{"compound": "monoclinic Ga2O3", "system": "Ga-site Zn (Zn_Ga), 1 × 10²⁰ defects per cm³ on tetrahedral gallium sites, each of charge -1, excluding scattering by free electrons and holes", "method": "r2SCAN + T-matrix and Boltzmann transport", "remark": "this method missed its lab check on dopants that give free carriers; the defect's scattering is probably a little low", "mean phonon-defect scattering rate (1.5 THz) [ns⁻¹]": 0.37, "mean phonon-defect scattering rate (2 THz) [ns⁻¹]": 1.5, "mean phonon-defect scattering rate (3 THz) [ns⁻¹]": 8.4, "mean phonon-defect scattering rate (4 THz) [ns⁻¹]": 25, "mean phonon-defect scattering rate (6 THz) [ns⁻¹]": 48}
{"compound": "3C-SiC", "system": "C-site Nb (Nb_C), q = +3, Nb relaxed off-site to a vacancy–interstitial-like geometry, no electron–phonon scattering, defect density 1e20 cm⁻³", "method": "HSE06 (partly with r2SCAN force constants) + T-matrix and Boltzmann transport", "remark": "the same calculation in r2SCAN missed its lab check on dopants that give free carriers; the defect's scattering is probably a little low", "mean phonon-defect scattering rate (2 THz) [ns⁻¹]": 1.3, "mean phonon-defect scattering rate (3 THz) [ns⁻¹]": 9.9, "mean phonon-defect scattering rate (4 THz) [ns⁻¹]": 85, "mean phonon-defect scattering rate (6 THz) [ns⁻¹]": 430, "mean phonon-defect scattering rate (8 THz) [ns⁻¹]": 240, "mean phonon-defect scattering rate (12 THz) [ns⁻¹]": 210}
{"compound": "C", "space_group": "Fd-3m", "system": "Cd substitutional (Cd_C), 1×10²⁰ cm⁻³ of defects in the -2 charge state, neglecting phonon-carrier scattering", "method": "PBEsol (partly with r2SCAN force constants) + T-matrix and Boltzmann transport", "remark": "the same calculation in r2SCAN missed its lab check on dopants that give free carriers; from a small supercell, whose images affect the defect strongly", "mean phonon-defect scattering rate (4 THz) [ns⁻¹]": 12, "mean phonon-defect scattering rate (6 THz) [ns⁻¹]": 1200, "mean phonon-defect scattering rate (8 THz) [ns⁻¹]": 87, "mean phonon-defect scattering rate (12 THz) [ns⁻¹]": 61, "mean phonon-defect scattering rate (16 THz) [ns⁻¹]": 130, "mean phonon-defect scattering rate (24 THz) [ns⁻¹]": 120}
{"compound": "zinc-blende BP", "space_group": "F-43m", "system": "P-site O (O_P), charge-neutral paramagnetic centers with 1 unpaired electron, N_def = 1×10^20 cm^-3", "method": "HSE06 (partly with r2SCAN force constants) + T-matrix and Boltzmann transport", "remark": "the same calculation in r2SCAN missed its lab check; leaves out scattering by the defect's spin or reorientation; from a small supercell, whose images affect the defect strongly", "mean phonon-defect scattering rate (1.5 THz) [ns⁻¹]": 0.072, "mean phonon-defect scattering rate (2 THz) [ns⁻¹]": 0.23, "mean phonon-defect scattering rate (3 THz) [ns⁻¹]": 1.2, "mean phonon-defect scattering rate (4 THz) [ns⁻¹]": 4.3, "mean phonon-defect scattering rate (6 THz) [ns⁻¹]": 34, "mean phonon-defect scattering rate (8 THz) [ns⁻¹]": 57}
{"compound": "cubic BN", "system": "Cu at an interstitial site (Cu_i), 1×10²⁰ cm⁻³ of defects in the +1 charge state, neglecting phonon-carrier scattering", "method": "r2SCAN + T-matrix and Boltzmann transport", "remark": "this method missed its lab check on dopants that give free carriers; the defect's scattering is probably a little low", "mean phonon-defect scattering rate (3 THz) [ns⁻¹]": 18, "mean phonon-defect scattering rate (4 THz) [ns⁻¹]": 730, "mean phonon-defect scattering rate (6 THz) [ns⁻¹]": 81, "mean phonon-defect scattering rate (8 THz) [ns⁻¹]": 60, "mean phonon-defect scattering rate (12 THz) [ns⁻¹]": 130, "mean phonon-defect scattering rate (16 THz) [ns⁻¹]": 190}
{"compound": "diamond cubic Si", "system": "I substitutional (I_Si), 1×10²⁰ cm⁻³ of defects in the +1 charge state, neglecting phonon-carrier scattering", "method": "PBEsol (partly with r2SCAN force constants) + T-matrix and Boltzmann transport", "remark": "the same calculation in r2SCAN missed its lab check on dopants that give free carriers; rough, as its electronic state depends on the k-points", "mean phonon-defect scattering rate (1 THz) [ns⁻¹]": 1.4, "mean phonon-defect scattering rate (1.5 THz) [ns⁻¹]": 24, "mean phonon-defect scattering rate (2 THz) [ns⁻¹]": 560, "mean phonon-defect scattering rate (3 THz) [ns⁻¹]": 130, "mean phonon-defect scattering rate (4 THz) [ns⁻¹]": 150, "mean phonon-defect scattering rate (6 THz) [ns⁻¹]": 120}
{"compound": "cubic InAs", "space_group": "F-43m", "system": "As-site S (S_As), 1×10²⁰ cm⁻³ of defects in the +1 charge state, neglecting phonon-carrier scattering", "method": "HSE06 (partly with r2SCAN force constants) + T-matrix and Boltzmann transport", "remark": "the same calculation in r2SCAN missed its lab check on dopants that give free carriers; the defect's scattering is probably a little low", "mean phonon-defect scattering rate (0.5 THz) [ns⁻¹]": 0.012, "mean phonon-defect scattering rate (1 THz) [ns⁻¹]": 0.37, "mean phonon-defect scattering rate (1.5 THz) [ns⁻¹]": 6.5, "mean phonon-defect scattering rate (2 THz) [ns⁻¹]": 13}
{"compound": "periclase (MgO)", "system": "O-site Se (Se_O), 1 × 10²⁰ neutral defects per cubic centimeter", "method": "PBEsol (partly with r2SCAN force constants) + T-matrix and Boltzmann transport", "remark": "the same calculation in r2SCAN missed its lab check", "mean phonon-defect scattering rate (2 THz) [ns⁻¹]": 0.86, "mean phonon-defect scattering rate (3 THz) [ns⁻¹]": 5.2, "mean phonon-defect scattering rate (4 THz) [ns⁻¹]": 32, "mean phonon-defect scattering rate (6 THz) [ns⁻¹]": 170, "mean phonon-defect scattering rate (8 THz) [ns⁻¹]": 170, "mean phonon-defect scattering rate (12 THz) [ns⁻¹]": 240}
{"compound": "wurtzite ZnO", "space_group": "P6_3mc", "system": "Zn-site Al (Al_Zn), 1×10²⁰ cm⁻³ of defects in the +1 charge state, neglecting phonon-carrier scattering", "method": "PBEsol (partly with r2SCAN force constants) + T-matrix and Boltzmann transport", "remark": "the same calculation in r2SCAN missed its lab check on dopants that give free carriers; the defect's scattering is probably a little low; the longest shear waves are probably too slow", "mean phonon-defect scattering rate (0.5 THz) [ns⁻¹]": 0.021, "mean phonon-defect scattering rate (1 THz) [ns⁻¹]": 0.28}
{"compound": "cubic BAs", "space_group": "F-43m", "system": "interstitial Al, charge +1, no free-carrier scattering, 1e20 defects/cm³", "method": "HSE06 (partly with r2SCAN force constants) + T-matrix and Boltzmann transport", "remark": "the same calculation in r2SCAN missed its lab check on dopants that give free carriers; rough, as its electronic state depends on the k-points; the force constants are rough", "mean phonon-defect scattering rate (1.5 THz) [ns⁻¹]": 0.44, "mean phonon-defect scattering rate (2 THz) [ns⁻¹]": 1.6, "mean phonon-defect scattering rate (3 THz) [ns⁻¹]": 13, "mean phonon-defect scattering rate (4 THz) [ns⁻¹]": 90, "mean phonon-defect scattering rate (6 THz) [ns⁻¹]": 110, "mean phonon-defect scattering rate (8 THz) [ns⁻¹]": 91}
{"compound": "cubic AlAs", "system": "Al-site Ti (Ti_Al), 1×10²⁰ cm⁻³ of defects in the +1 charge state, neglecting phonon-carrier scattering", "method": "HSE06 (partly with r2SCAN force constants) + T-matrix and Boltzmann transport", "remark": "the same calculation in r2SCAN missed its lab check on dopants that give free carriers; the defect's scattering is probably a little low", "mean phonon-defect scattering rate (0.5 THz) [ns⁻¹]": 0.030, "mean phonon-defect scattering rate (1 THz) [ns⁻¹]": 0.53, "mean phonon-defect scattering rate (1.5 THz) [ns⁻¹]": 3.3, "mean phonon-defect scattering rate (2 THz) [ns⁻¹]": 15, "mean phonon-defect scattering rate (3 THz) [ns⁻¹]": 59, "mean phonon-defect scattering rate (4 THz) [ns⁻¹]": 50}
{"compound": "ZnInGaO4", "space_group": "R3m", "system": "Zn-site Ta (Ta_Zn), ordered structure, +3 charge state, defect concentration 1×10²⁰ cm⁻³, electron-phonon scattering neglected", "method": "PBEsol (partly with r2SCAN force constants) + T-matrix and Boltzmann transport", "remark": "the same calculation in r2SCAN missed its lab check on dopants that give free carriers; the defect's scattering is probably a little low; the real, disordered material conducts heat much less well", "mean phonon-defect scattering rate (0.5 THz) [ns⁻¹]": 0.11, "mean phonon-defect scattering rate (1 THz) [ns⁻¹]": 2.0, "mean phonon-defect scattering rate (1.5 THz) [ns⁻¹]": 15, "mean phonon-defect scattering rate (2 THz) [ns⁻¹]": 180, "mean phonon-defect scattering rate (3 THz) [ns⁻¹]": 83, "mean phonon-defect scattering rate (4 THz) [ns⁻¹]": 100}
{"compound": "rutile SnO2", "system": "tin monovacancy (V_Sn), 1×10²⁰ cm⁻³ of defects in the -4 charge state, neglecting phonon-carrier scattering", "method": "r2SCAN + T-matrix and Boltzmann transport", "remark": "this method missed its lab check on dopants that give free carriers; the defect's scattering is probably a little low; the change in the bonds probably reaches beyond the atoms calculated; a lower structure may have been missed; this charge state may not be the stable one", "mean phonon-defect scattering rate (1.5 THz) [ns⁻¹]": 8.2, "mean phonon-defect scattering rate (2 THz) [ns⁻¹]": 33, "mean phonon-defect scattering rate (3 THz) [ns⁻¹]": 140, "mean phonon-defect scattering rate (4 THz) [ns⁻¹]": 160, "mean phonon-defect scattering rate (6 THz) [ns⁻¹]": 230, "mean phonon-defect scattering rate (8 THz) [ns⁻¹]": 140}
{"compound": "cubic GaAs", "system": "Al at an interstitial site (Al_i), 1×10²⁰ cm⁻³ of defects in the +1 charge state, neglecting phonon-carrier scattering", "method": "PBEsol (partly with r2SCAN force constants) + T-matrix and Boltzmann transport", "remark": "the same calculation in r2SCAN missed its lab check on dopants that give free carriers; the defect's scattering is probably a little low", "mean phonon-defect scattering rate (0.5 THz) [ns⁻¹]": 0.051, "mean phonon-defect scattering rate (1 THz) [ns⁻¹]": 1.3, "mean phonon-defect scattering rate (1.5 THz) [ns⁻¹]": 44, "mean phonon-defect scattering rate (2 THz) [ns⁻¹]": 67, "mean phonon-defect scattering rate (3 THz) [ns⁻¹]": 54, "mean phonon-defect scattering rate (4 THz) [ns⁻¹]": 55}
{"compound": "cubic GaSb", "system": "Sb-site Te (Te_Sb), 1×10²⁰ cm⁻³ of defects in the +1 charge state, neglecting phonon-carrier scattering", "method": "r2SCAN + T-matrix and Boltzmann transport", "remark": "this method missed its lab check on dopants that give free carriers; the defect's scattering is probably a little low", "mean phonon-defect scattering rate (0.5 THz) [ns⁻¹]": 0.0065, "mean phonon-defect scattering rate (1 THz) [ns⁻¹]": 0.20, "mean phonon-defect scattering rate (1.5 THz) [ns⁻¹]": 3.8, "mean phonon-defect scattering rate (2 THz) [ns⁻¹]": 6.4, "mean phonon-defect scattering rate (3 THz) [ns⁻¹]": 3.5}
{"compound": "zinc-blende AlSb", "system": "Sb-site N (N_Sb), 1 × 10²⁰ neutral defects per cubic centimeter", "method": "HSE06 (partly with r2SCAN force constants) + T-matrix and Boltzmann transport", "remark": "the same calculation in r2SCAN missed its lab check", "mean phonon-defect scattering rate (0.5 THz) [ns⁻¹]": 0.056, "mean phonon-defect scattering rate (1 THz) [ns⁻¹]": 1.1, "mean phonon-defect scattering rate (1.5 THz) [ns⁻¹]": 9.4, "mean phonon-defect scattering rate (2 THz) [ns⁻¹]": 42, "mean phonon-defect scattering rate (3 THz) [ns⁻¹]": 130}
{"compound": "wurtzite GaN", "space_group": "P6_3mc", "system": "Ga-site Mn (Mn_Ga), q = -1, S = 5/2, without phonon–carrier scattering, n_def = 1×10²⁰ cm⁻³", "method": "PBEsol (partly with r2SCAN force constants) + T-matrix and Boltzmann transport", "remark": "the same calculation in r2SCAN missed its lab check on dopants that give free carriers; the defect's scattering is probably a little low; leaves out scattering by the defect's spin or reorientation", "mean phonon-defect scattering rate (1 THz) [ns⁻¹]": 0.048, "mean phonon-defect scattering rate (1.5 THz) [ns⁻¹]": 0.24, "mean phonon-defect scattering rate (2 THz) [ns⁻¹]": 0.78, "mean phonon-defect scattering rate (3 THz) [ns⁻¹]": 4.7, "mean phonon-defect scattering rate (4 THz) [ns⁻¹]": 29, "mean phonon-defect scattering rate (6 THz) [ns⁻¹]": 34}
{"compound": "wurtzite AlN", "space_group": "P63mc", "system": "Zn on Al's site, charge -1, no free-carrier scattering, 1e20 defects/cm³", "method": "PBEsol (partly with r2SCAN force constants) + T-matrix and Boltzmann transport", "remark": "the same calculation in r2SCAN missed its lab check on dopants that give free carriers; the defect's scattering is probably a little low", "mean phonon-defect scattering rate (2 THz) [ns⁻¹]": 0.54, "mean phonon-defect scattering rate (3 THz) [ns⁻¹]": 5.6, "mean phonon-defect scattering rate (4 THz) [ns⁻¹]": 81, "mean phonon-defect scattering rate (6 THz) [ns⁻¹]": 90, "mean phonon-defect scattering rate (8 THz) [ns⁻¹]": 82, "mean phonon-defect scattering rate (12 THz) [ns⁻¹]": 90}
{"compound": "zinc-blende InP", "system": "In-site Cd (Cd_In), 1×10²⁰ cm⁻³ of defects in the -1 charge state, neglecting phonon-carrier scattering", "method": "PBEsol (partly with r2SCAN force constants) + T-matrix and Boltzmann transport", "remark": "the same calculation in r2SCAN missed its lab check on dopants that give free carriers; the defect's scattering is probably a little low", "mean phonon-defect scattering rate (0.5 THz) [ns⁻¹]": 0.0076, "mean phonon-defect scattering rate (1 THz) [ns⁻¹]": 0.22, "mean phonon-defect scattering rate (1.5 THz) [ns⁻¹]": 6.1, "mean phonon-defect scattering rate (2 THz) [ns⁻¹]": 17, "mean phonon-defect scattering rate (3 THz) [ns⁻¹]": 1.0}
{"compound": "zinc-blende GeSi", "space_group": "F-43m", "system": "Sb on Si's site, ordered model, charge +1, no free-carrier scattering, 1e20 defects/cm³", "method": "PBEsol (partly with r2SCAN force constants) + T-matrix and Boltzmann transport", "remark": "the same calculation in r2SCAN missed its lab check on dopants that give free carriers; the real, disordered material conducts heat much less well", "mean phonon-defect scattering rate (0.5 THz) [ns⁻¹]": 0.023, "mean phonon-defect scattering rate (1 THz) [ns⁻¹]": 0.52, "mean phonon-defect scattering rate (1.5 THz) [ns⁻¹]": 6.5, "mean phonon-defect scattering rate (2 THz) [ns⁻¹]": 130, "mean phonon-defect scattering rate (3 THz) [ns⁻¹]": 37, "mean phonon-defect scattering rate (4 THz) [ns⁻¹]": 33}
{"compound": "monoclinic HfO2", "space_group": "P21/c", "system": "Al on Hf's site, charge +1, no free-carrier scattering, 1e20 defects/cm³", "method": "HSE06 (partly with r2SCAN force constants) + T-matrix and Boltzmann transport", "remark": "the same calculation in r2SCAN missed its lab check on dopants that give free carriers; the defect's scattering is probably a little low; the host's anharmonic force constants fit less well than usual; rough, as a distortion around the defect is nearly unstable", "mean phonon-defect scattering rate (1.5 THz) [ns⁻¹]": 29, "mean phonon-defect scattering rate (2 THz) [ns⁻¹]": 100, "mean phonon-defect scattering rate (3 THz) [ns⁻¹]": 66, "mean phonon-defect scattering rate (4 THz) [ns⁻¹]": 95, "mean phonon-defect scattering rate (6 THz) [ns⁻¹]": 110, "mean phonon-defect scattering rate (8 THz) [ns⁻¹]": 130}
{"compound": "alpha-Ge", "system": "Ni at an interstitial site (Ni_i), 1 × 10²⁰ neutral defects per cubic centimeter", "method": "r2SCAN + T-matrix and Boltzmann transport", "remark": "this method missed its lab check; rough, as an atom is too loosely held to be harmonic", "mean phonon-defect scattering rate (0.5 THz) [ns⁻¹]": 0.015, "mean phonon-defect scattering rate (1 THz) [ns⁻¹]": 0.35, "mean phonon-defect scattering rate (1.5 THz) [ns⁻¹]": 26, "mean phonon-defect scattering rate (2 THz) [ns⁻¹]": 48, "mean phonon-defect scattering rate (3 THz) [ns⁻¹]": 72, "mean phonon-defect scattering rate (4 THz) [ns⁻¹]": 28}
{"compound": "zinc-blende AlP", "space_group": "F-43m", "system": "Sn on P's site, charge -1, no free-carrier scattering, 1e20 defects/cm³", "method": "r2SCAN + T-matrix and Boltzmann transport", "remark": "this method missed its lab check on dopants that give free carriers; the defect's scattering is probably a little low", "mean phonon-defect scattering rate (1 THz) [ns⁻¹]": 0.54, "mean phonon-defect scattering rate (1.5 THz) [ns⁻¹]": 4.9, "mean phonon-defect scattering rate (2 THz) [ns⁻¹]": 56, "mean phonon-defect scattering rate (3 THz) [ns⁻¹]": 120, "mean phonon-defect scattering rate (4 THz) [ns⁻¹]": 100, "mean phonon-defect scattering rate (6 THz) [ns⁻¹]": 100}
{"compound": "zinc-blende ZnSe", "system": "Zn-site Sn (Sn_Zn), 1×10²⁰ cm⁻³ of defects in the +2 charge state, neglecting phonon-carrier scattering", "method": "r2SCAN + T-matrix and Boltzmann transport", "remark": "this method missed its lab check on dopants that give free carriers; the defect's scattering is probably a little low; the change in the bonds probably reaches beyond the atoms calculated", "mean phonon-defect scattering rate (0.5 THz) [ns⁻¹]": 0.037, "mean phonon-defect scattering rate (1 THz) [ns⁻¹]": 0.79, "mean phonon-defect scattering rate (1.5 THz) [ns⁻¹]": 8.0, "mean phonon-defect scattering rate (2 THz) [ns⁻¹]": 63, "mean phonon-defect scattering rate (3 THz) [ns⁻¹]": 29}